Calculations on ordered In0.75Ga0.25P (100) [I-42m, no. 121] (5.8 Å thin film) with PBEsol yield a surface energy of 0.87 J/m². With HISS+SOC, we obtain for Cs2Cd2OSe2 (010) [C2/m, no. 12] (4.3 Å thin film) (remark: doubtful: it includes the strain energy of another functional's geometry) a surface energy of 0.29 J/m². With N12, we obtain for Rh5Zn4Si (101) [P4/mmm, no. 123] (5.8 Å thin film) (remark: doubtful: it includes the strain energy of another functional's geometry) a surface energy of 2.17 J/m². With GAM, we obtain for Heusler DyPd2In (110) (4.7 Å thin film) a surface energy of 0.72 J/m². With PET-MAD-S 1.6 (machine-learned potential), we obtain for the (010) surface of In4Sn5 [C2/m] (4.8 Å film) a surface energy of 0.35 J/m². With r2SCAN-L, we obtain for Ra2GeO4 (001) [I4/mmm, no. 139] (13.3 Å thin film) (remark: doubtful: it includes the strain energy of another functional's geometry) a surface energy of 0.27 J/m². With r2SCAN+D3(BJ), we obtain for ScHfIrCu (110) [F-43m, no. 216] (9.1 Å thin film) a surface energy of 1.95 J/m². With HISS, we obtain for GaAlS3 (010) [Pnma, no. 62] (3.6 Å thin film) (remark: doubtful: it includes the strain energy of another functional's geometry) a surface energy of 0.29 J/m². Calculations on the (010) surface of PtNi5Al6 [Cmmm] (12.3 Å film) with PET-OMat-S (machine-learned potential) yield a surface energy of 1.54 J/m². Calculations on Sc3Ni2Ga (110) [P4/mmm, no. 123] (4.5 Å thin film) with r2SCAN yield a surface energy of 1.33 J/m². With r2SCAN, we obtain for the (010) surface of CuSbSe [Pnma] (6.1 Å film) a surface energy of 0.36 J/m². With PET-OMAD-S (machine-learned potential), we obtain for the (010) surface of In2S3 [Fddd] (5.4 Å film) a surface energy of 0.22 J/m². With PBEsol, we obtain for Mg3Y3Pt2Al (10-10) [P-62m, no. 189] (12.9 Å thin film) a surface energy of 1.28 J/m². With PBEsol+D3(BJ), we obtain for CdInSbS (11-20) [R3m, no. 160] (4.4 Å thin film) (remark: doubtful: it includes the strain energy of another functional's geometry) a surface energy of 0.52 J/m². With HSE06, we obtain for Ir2CoGe4 (110) [C2/m, no. 12] (9.8 Å thin film) (remark: doubtful: it includes the strain energy of another functional's geometry) a surface energy of 1.61 J/m². Calculations on ordered Hf0.5Ti0.5B2 (100) [I-4m2, no. 119] (8.0 Å thin film) with PBEsol yield a surface energy of 3.99 J/m². With r2SCAN, we obtain for AgCu5 (010) [Cmmm, no. 65] (21.9 Å thin film) a surface energy of 1.77 J/m². Calculations on Y2Pt2Bi (100) [P4/mbm, no. 127] (3.9 Å thin film) with r2SCAN+SOC (remark: doubtful: it includes the strain energy of another functional's geometry) yield a surface energy of 1.23 J/m². With LDA, we obtain for the (100) surface of Mo2RhNi [I4/mmm] (5.6 Å film) (remark: doubtful: it includes the strain energy of another functional's geometry) a surface energy of 3.26 J/m². With r2SCAN, we obtain for Mn5Fe2Ni3 (110) [P4/mmm, no. 123] (8.1 Å thin film) a surface energy of 2.02 J/m². With vdW-DF-C09, we obtain for the (100) surface of YMn2Si2 [I4/mmm] (3.8 Å film) (remark: doubtful: it includes the strain energy of another functional's geometry) a surface energy of 2.53 J/m². Calculations on La3W2N6 (101) [I4/mmm, no. 139] (3.9 Å thin film) with PBEsol yield a surface energy of 1.49 J/m². With HSE03, we obtain for HfRhPdSn (110) [F-43m, no. 216] (9.2 Å thin film) (remark: doubtful: it includes the strain energy of another functional's geometry) a surface energy of 1.38 J/m². Calculations on CsCdInP2 (100) [C2/m, no. 12] (20.5 Å thin film) with r2SCAN+SOC yield a surface energy of 0.29 J/m². With WC, we obtain for the (100) surface of Mg8Bi [I4/mmm] (9.7 Å film) (remark: doubtful: it includes the strain energy of another functional's geometry) a surface energy of 0.82 J/m². Calculations on the (100) surface of ScCoC2 [P4/nmm] (15.0 Å film) with PBEsol yield a surface energy of 2.46 J/m². With PET-MAD-S 1.6 (machine-learned potential), we obtain for Ti3Cu2Al4 (001) [C2/m, no. 12] (6.8 Å thin film) a surface energy of 1.79 J/m². Calculations on Zr6Al2P (10-10) [P-62m, no. 189] (13.0 Å thin film) with r2SCAN yield a surface energy of 2.00 J/m². Calculations on ordered InP0.5As0.5 (11-20) [P-6m2, no. 187] (3.9 Å thin film) with MS-B86bl (remark: doubtful: it includes the strain energy of another functional's geometry) yield a surface energy of 0.18 J/m². Calculations on Mg3S2Se (010) [Immm, no. 71] (7.9 Å thin film) with r2SCAN yield a surface energy of 0.47 J/m². Calculations on TiMn2Sb (110) [Fm-3m, no. 225] (8.5 Å thin film) with vdW-DF2 (remark: doubtful: it includes the strain energy of another functional's geometry) yield a surface energy of 0.92 J/m². With r2SCAN, we obtain for L12 PtNi3 (111) (6.2 Å thin film) a surface energy of 1.85 J/m².